We ran optB86b-vdW on r2SCAN geometries on Ta diffusion by exchange with a vacancy in Si2Zr (Cmcm, no. 63) (on Zr's site, paired with a Zr vacancy, axes c < a < b) (remark: not checked against measurements; activation energies built on it missed their lab check) and found that its migration barrier within the (010) plane is 5.27 eV, its Em (3D), upper bound is 5.96 eV and its highest transition-state energy among the impurity hops, referenced to the ground-state impurity–vacancy complex is 5.27 eV. When Mn diffusion by exchange with a vacancy in AlOs (Pm-3m, no. 221) (substitutional on the Al site, paired with V_Al) is calculated with r2SCAN meta-GGA (remark: not checked against measurements; activation energies built on it missed their lab check), the 3D migration barrier is 5.03 eV and the highest transition-state energy among the impurity hops, referenced to the ground-state impurity–vacancy complex is 5.03 eV. We ran DFT (PBEsol) on diffusion of the pair of substitutional Ru and a vacancy on Rh sites along the Σ5 (310)[001] symmetric tilt grain boundary in CsCl-type RhAl (remark: not checked against measurements) and found that its Em along [001] is 2.46 eV, its Em along [1-30] is 4.68 eV, its lowest activation energy for migration along the boundary minus that in the bulk is -1.67 eV and its migration barrier in the easiest direction minus the bulk's, plus the segregation energy is -1.85 eV. When diffusion of the pair of substitutional As and a vacancy on Si sites along the (114)[1-10] symmetric tilt grain boundary in C11b WSi2 is calculated with RPBE (remark: not checked against measurements), the Em along [1-10] is 1.86 eV, the Em along [22-1] is 2.85 eV, the lowest activation energy for migration along the boundary minus that in the bulk is 0.94 eV and the migration barrier in the easiest direction minus the bulk's, plus the segregation energy is -1.06 eV. When Pt diffusion by exchange with a vacancy in CMo (P-6m2, no. 187) (substitutional on the C site, paired with V_C) is calculated with PBEsol on r2SCAN geometries (remark: not checked against measurements; an upper bound; activation energies built on it missed their lab check), the migration barrier within the (001) plane is 3.19 eV, the Em (3D), upper bound is 4.47 eV and the highest transition-state energy among the impurity hops, referenced to the ground-state impurity–vacancy complex is 1.74 eV. We ran r2SCAN meta-GGA on diffusion of the pair of substitutional W and a vacancy on Ta sites along the (11-21) twin boundary in WC-type TaN (remark: not checked against measurements) and found that its Em along [1-100] is 2.93 eV and its Em along [11-2-6] is 2.19 eV. When diffusion of the pair of substitutional P and a vacancy on Si sites along the (011) twin boundary in MnP-type NiSi is calculated with RPBE (remark: not checked against measurements), the Em along [100] is 1.41 eV, the Em along [01-1] is 1.41 eV, the lowest activation energy for migration along the boundary minus that in the bulk is 0.03 eV and the migration barrier in the easiest direction minus the bulk's, plus the segregation energy is -0.23 eV. When Ir migration by the vacancy mechanism in WC (P-6m2) (on C's site, paired with a vacancy of C) is calculated with RPBE on r2SCAN geometries (remark: not checked against measurements; activation energies built on it missed their lab check), the migration barrier within the (001) plane is 3.82 eV, the Em (3D), upper bound is 4.73 eV and the highest transition-state energy among the impurity hops, referenced to the ground-state impurity–vacancy complex is 3.82 eV. We ran RPBE on r2SCAN geometries on Ir diffusion by exchange with a vacancy in Al2Au (Fm-3m, no. 225) (substitutional on the Al site, paired with V_Al) (remark: not checked against measurements; activation energies built on it missed their lab check) and found that its 3D migration barrier is 1.88 eV and its highest transition-state energy among the impurity hops, referenced to the ground-state impurity–vacancy complex is 1.93 eV. When Ca migration by the vacancy mechanism in RuTi (Pm-3m) (starting from Ca on Ru's site and a vacancy of Ru, whose lowest pair has Ca moved to Ti's site) is calculated with optB86b-vdW on r2SCAN geometries (remark: not checked against measurements; a structure wasn't relaxed in its final electronic state; an upper bound; activation energies built on it missed their lab check), the 3D migration barrier is 4.04 eV and the highest transition-state energy among the impurity hops, referenced to the ground-state impurity–vacancy complex is 1.27 eV. We ran DFT (PBEsol) on vacancy-mediated Ca diffusion on the Y sublattice in C-type O3Y2 (path: the lowest for long-range travel, charge -4) (remark: the pair may not be bound; not checked against measurements) and found that its migration barrier is 2.54 eV. When Sb_i migration in AlN2Ti (I4_1/amd, no. 141) (alloy with an ordered atomic arrangement) is calculated with RPBE on r2SCAN geometries (remark: not checked against measurements), the Em along [100] is 2.36 eV, the migration barrier within the (001) plane is 2.58 eV, the 3D migration barrier is 2.79 eV, the solution energy at the highest saddle point, relative to bulk Sb is 15.68 eV, the E_int − E_min, with E_int for the true interstitial and E_min for the lowest-energy form, on a host site is 1.28 eV and the migration barrier for purely interstitial diffusion, without occupying a host lattice site is 1.08 eV. We ran DFT (PBEsol) on diffusion of the pair of substitutional Ti and a vacancy on Si sites in bulk C11b MoSi2 (remark: not checked against measurements) and found that its migration energy is 1.11 eV. We ran DFT (PBEsol) on diffusion of the Ni vacancy along the Σ5 (310)[001] symmetric tilt grain boundary in fluorite NiSi2 (remark: not checked against measurements) and found that its Em along [001] is 1.58 eV, its Em along [1-30] is 2.47 eV, its lowest activation energy for migration along the boundary minus that in the bulk is -0.57 eV and its migration barrier in the easiest direction minus the bulk's, plus the segregation energy is -1.44 eV. When Co_i migration in zinc blende BN (path: the lowest for long-range travel, charge +1) is calculated with r2SCAN meta-GGA (remark: not checked against measurements), the migration barrier is 1.48 eV. When Sb_i migration in Si3Ti5 (P6_3/mcm, no. 193) is calculated with RPBE on r2SCAN geometries (remark: not checked against measurements), the Em along [001] is 2.91 eV, the Em (3D), upper bound is 6.12 eV, the solution energy at the highest saddle point, relative to bulk Sb is 3.57 eV, the E_int − E_min, with E_int for the true interstitial and E_min for the lowest-energy form, on a host site is 0.90 eV and the migration barrier for purely interstitial diffusion, without occupying a host lattice site is 2.01 eV.